DFT results

An O atom (bonded to 4 In; 2.73 Å from the defect) at an O vacancy (charge +2; the missing O was bonded to 4 In; nearest metals In at 2.2 Å, In at 2.4 Å, In at 2.5 Å, In at 2.5 Å and In at 3.0 Å) in amorphous 3:2:1 indium-gallium-zinc oxide was studied in HSE06 on r2SCAN geometries (remark: such values missed their lab check; a learned potential made the glass), where its C_Q(¹⁷O) equals 3.86 MHz.
Within LAK on r2SCAN geometries, an O atom (bonded to 3 Ga; 2.43 Å from the defect) at an O vacancy holding two H (charge +2; as one H on metal and a hydroxyl; the missing O was bonded to 2 Ga and 2 Zn; nearest metals Ga at 1.9 Å, Zn at 1.9 Å, Ga at 2.4 Å, Zn at 2.5 Å and Zn at 3.3 Å) in amorphous Ga-Zn oxide (Ga:Zn = 2:1) (remark: such values missed their lab check; a learned potential made the glass) is found to have a C_Q(¹⁷O) of 4.38 MHz.
Within HSE06 on r2SCAN geometries, an O atom (bonded to 2 In and 1 Ga; 1.76 Å from the defect) at interstitial H (charge +1; as a hydroxyl; nearest metals Zn at 2.4 Å, Zn at 2.4 Å, Zn at 2.7 Å, In at 2.8 Å and Ga at 2.9 Å) in amorphous InGaZnO4 of low density (5.24 g/cm³) (remark: such values missed their lab check; a learned potential made the glass; includes a lasting rearrangement of the glass) is found to have a C_Q(¹⁷O) of -3.53 MHz.
Within r2SCAN with semicore states, an O atom (bonded to 3 In and 1 Zn at 1.92 to 2.29 Å) in a-In-Zn-O (cation ratio In:Zn = 2:1) (quenched structure 4, no defects) (remark: such values missed their lab check; a learned potential made the glass) is found to have a C_Q(¹⁷O) of 3.38 MHz.
An O atom (bonded to 3 Zn; to 4 Zn without the defect; 1.61 Å from the defect) at interstitial H (charge +1; as a hydroxyl; nearest metals Zn at 2.3 Å, Zn at 2.4 Å, Zn at 2.6 Å, Zn at 2.7 Å and Zn at 2.8 Å) in a-In-Zn-O (cation ratio In:Zn = 1:5) was studied in r2SCAN (remark: such values missed their lab check; a learned potential made the glass; includes a lasting rearrangement of the glass), where its C_Q(¹⁷O) equals 2.94 MHz and its quadrupolar asymmetry parameter ηQ equals 0.85.
An O atom (bonded to 2 In and 2 Zn at 1.94 to 2.21 Å) in amorphous 5:1:6 indium-gallium-zinc oxide (quenched structure 5, no defects) was studied in LAK on r2SCAN geometries (remark: such values missed their lab check; a learned potential made the glass), where its C_Q(¹⁷O) equals 1.77 MHz.
An O atom (bonded to 2 Ga and 1 Zn at 1.87 to 1.99 Å) (the higher in coupling of 2 such) in amorphous Ga-Zn oxide (Ga:Zn = 5:1) (defect-free, quenched sample 7) was studied in LAK on r2SCAN geometries (remark: such values missed their lab check; a learned potential made the glass), where its C_Q(¹⁷O) equals 5.08 MHz.
Within LAK on r2SCAN geometries, an O atom (of a hydroxyl; neighbours In at 2.12 Å (which has 6 O), In at 2.14 Å (6 O); H at 0.978 Å; 0.98 Å from the defect) at interstitial H (charge +1; as a hydroxyl; nearest metals Zn at 2.3 Å, In at 2.5 Å, In at 2.6 Å, In at 2.8 Å and In at 2.9 Å) in amorphous In-Zn oxide (In:Zn = 1:2) (remark: such values missed their lab check; a learned potential made the glass; the sign means little, as η is near 1) is found to have a C_Q(¹⁷O) of -5.30 MHz and a quadrupolar asymmetry parameter ηQ of 0.94.
An O atom (bonded to 3 Ga; 3.13 Å from the defect) at an O vacancy with two H 4.2 and 7.2 Å away (charge +2; as one H on metal and a hydroxyl; the missing O was bonded to 3 Ga; the metals nearest to the vacant site are Ga at 1.9 Å, Ga at 2.2 Å, Ga at 2.3 Å, Ga at 3.0 Å and Ga at 3.0 Å) in a-In-Ga-O (cation ratio In:Ga = 1:5) was studied in HSE06 on r2SCAN geometries (remark: such values missed their lab check; a learned potential made the glass), where its C_Q(¹⁷O) equals 5.40 MHz.
An O atom (bonded to 3 Ga; 3.48 Å from the defect) at an O vacancy holding one H (charge +1; as H on metal; the missing O was bonded to 3 Ga; nearest metals Ga at 1.9 Å, Ga at 2.2 Å, Ga at 2.2 Å, Ga at 3.2 Å and Ga at 3.4 Å) in non-crystalline Ga2O3 was studied in r2SCAN (remark: such values missed their lab check; a learned potential made the glass), where its C_Q(¹⁷O) equals 6.14 MHz and its quadrupolar asymmetry parameter ηQ equals 0.55.
Within LAK on r2SCAN geometries, an O atom (bonded to 1 Ga and 3 Zn; 3.86 Å from the defect) at an O vacancy holding two H (charge +2; as one H on metal and a hydroxyl; the missing O was bonded to 1 In, 1 Ga and 2 Zn; nearest metals Ga at 1.9 Å, Zn at 2.0 Å, In at 2.6 Å, Ga at 3.3 Å and Zn at 3.5 Å) in amorphous 1:1:4 indium-gallium-zinc oxide (remark: such values missed their lab check; a learned potential made the glass; the structure isn't a minimum in HSE06; the sign means little, as η is near 1) is found to have a C_Q(¹⁷O) of 1.36 MHz.
An O atom (bonded to 1 In and 2 Ga; 3.74 Å from the defect) at an O vacancy holding one H (charge +1; as H on metal; the missing O was bonded to 1 In and 2 Ga; nearest metals Ga at 1.9 Å, In at 2.3 Å, Ga at 2.8 Å, In at 3.5 Å and In at 3.6 Å) in a-In-Ga-O (cation ratio In:Ga = 1:1) was studied in r2SCAN (remark: such values missed their lab check; a learned potential made the glass), where its C_Q(¹⁷O) equals 4.07 MHz and its quadrupolar asymmetry parameter ηQ equals 0.26.
An O atom (bonded to 2 In and 1 Zn; 3.62 Å from the defect) at an O vacancy holding one H (charge -1; as H on metal; the missing O was bonded to 3 In; nearest metals In at 2.1 Å, In at 2.2 Å, In at 2.3 Å, Zn at 3.1 Å and Zn at 3.2 Å) in amorphous In-Zn oxide (In:Zn = 1:1) was studied in HSE06 on r2SCAN geometries (remark: such values missed their lab check; a learned potential made the glass; it may ionize in a larger cell; metals trap two of the electrons, and in HSE06 such forms are almost never as stable as charge +1), where its C_Q(¹⁷O) equals 3.76 MHz.
Within LAK on r2SCAN geometries, an O atom (bonded to 2 Ga and 1 Zn; 2.89 Å from the defect) at an O vacancy holding one H (charge +1; as H on metal; the missing O was bonded to 1 In, 2 Ga and 1 Zn; nearest metals Ga at 1.8 Å, Zn at 2.1 Å, Ga at 2.3 Å, In at 2.4 Å and Ga at 3.5 Å) in amorphous In-Ga-Zn oxide (In:Ga:Zn = 1:4:1) (remark: such values missed their lab check; a learned potential made the glass) is found to have a C_Q(¹⁷O) of 4.97 MHz.
Within HSE06 on r2SCAN geometries, an O atom (of a hydroxyl; neighbours Zn at 2.01 Å (which has 5 O), Ga at 2.06 Å (6 O); H at 0.967 Å; 0.97 Å from the defect) at interstitial H (charge -1; as a hydroxyl; nearest metals Zn at 2.5 Å, Ga at 2.5 Å, Zn at 2.5 Å, Ga at 2.7 Å and Zn at 3.0 Å) in amorphous 1:3:6 indium-gallium-zinc oxide (remark: such values missed their lab check; a learned potential made the glass; metals trap two of the electrons, and in HSE06 such forms are almost never as stable as charge +1; includes a lasting rearrangement of the glass) is found to have a C_Q(¹⁷O) of -6.91 MHz and a quadrupolar asymmetry parameter ηQ of 0.82.
An O atom (bonded to 1 In, 1 Ga and 2 Zn; to 1 Ga and 2 Zn without the defect; 3.21 Å from the defect) at an O vacancy holding one H (charge +1; as H on metal; the missing O was bonded to 1 In and 3 Zn; nearest metals Zn at 1.9 Å, Zn at 2.3 Å, Zn at 2.5 Å, In at 2.8 Å and Zn at 3.8 Å) in amorphous 2:1:2 indium-gallium-zinc oxide was studied in r2SCAN (remark: such values missed their lab check; a learned potential made the glass), where its C_Q(¹⁷O) equals 2.66 MHz and its quadrupolar asymmetry parameter ηQ equals 0.50.
An O atom (bonded to 3 In and 1 Zn; 3.19 Å from the defect) at an O vacancy with one H 3.1 Å away (charge -1; as H on metal; the missing O was bonded to 1 Ga and 2 Zn; the metals nearest to the vacant site are Zn at 1.6 Å, Ga at 1.6 Å, Zn at 2.2 Å, Zn at 2.6 Å and In at 3.3 Å) in amorphous In-Ga-Zn oxide (In:Ga:Zn = 2:1:1) was studied in HSE06 on r2SCAN geometries (remark: such values missed their lab check; a learned potential made the glass; the structure isn't a minimum in HSE06; it may ionize in a larger cell; metals trap two of the electrons, and in HSE06 such forms are almost never as stable as charge +1), where its C_Q(¹⁷O) equals 5.07 MHz.
An O atom (bonded to 3 In and 1 Ga at 1.96 to 2.32 Å) in a-In-Ga-O (cation ratio In:Ga = 2:1) (quenched structure 7, no defects) was studied in r2SCAN with semicore states (remark: such values missed their lab check; a learned potential made the glass), where its C_Q(¹⁷O) equals -2.78 MHz.
An O atom (bonded to 4 In; 2.94 Å from the defect) at an O vacancy (charge 0; the missing O was bonded to 3 In and 1 Ga; nearest metals In at 1.5 Å, Ga at 1.8 Å, In at 2.3 Å, In at 2.4 Å and Zn at 3.0 Å) in amorphous 3:1:2 indium-gallium-zinc oxide was studied in r2SCAN (remark: such values missed their lab check; a learned potential made the glass; it may ionize in a larger cell), where its C_Q(¹⁷O) equals -2.46 MHz and its quadrupolar asymmetry parameter ηQ equals 0.58.
Within r2SCAN with semicore states, an O atom (bonded to 3 Zn at 1.89 to 1.92 Å) in a-Ga-Zn-O (cation ratio Ga:Zn = 1:5) (quenched structure 6, no defects) (remark: such values missed their lab check; a learned potential made the glass) is found to have a C_Q(¹⁷O) of 5.33 MHz.
An O atom (bonded to 2 In and 2 Zn; 3.26 Å from the defect) at an O vacancy (charge 0; the missing O was bonded to 2 In and 1 Ga; nearest metals Ga at 1.5 Å, In at 1.7 Å, In at 2.2 Å, Ga at 3.3 Å and Ga at 3.5 Å) in amorphous 1:1:2 indium-gallium-zinc oxide was studied in LAK on r2SCAN geometries (remark: such values missed their lab check; a learned potential made the glass), where its C_Q(¹⁷O) equals 1.86 MHz.
An O atom (bonded to 2 Ga and 1 Zn; 2.04 Å from the defect) at an O vacancy (charge 0; the missing O was bonded to 2 Ga and 2 Zn; nearest metals Ga at 1.2 Å, Ga at 1.6 Å, Zn at 2.4 Å, Zn at 2.4 Å and Zn at 3.4 Å) in a-Ga-Zn-O (cation ratio Ga:Zn = 1:1) was studied in r2SCAN (remark: such values missed their lab check; a learned potential made the glass), where its C_Q(¹⁷O) equals 5.50 MHz and its quadrupolar asymmetry parameter ηQ equals 0.55.
An O atom (bonded to 3 In at 2.08 to 2.17 Å) in non-crystalline In2O3 (quenched structure 6, no defects) was studied in LAK on r2SCAN geometries (remark: such values missed their lab check; a learned potential made the glass), where its C_Q(¹⁷O) equals 3.54 MHz.
An O atom (bonded to 1 In and 2 Ga; 3.98 Å from the defect) at an O vacancy holding two H (charge 0; as two H on metals; the missing O was bonded to 3 In and 1 Ga; nearest metals In at 2.1 Å, Ga at 2.2 Å, In at 2.3 Å, In at 2.4 Å and In at 3.3 Å) in a-In-Ga-O (cation ratio In:Ga = 3:1) was studied in HSE06 on r2SCAN geometries (remark: such values missed their lab check; a learned potential made the glass), where its C_Q(¹⁷O) equals 4.49 MHz.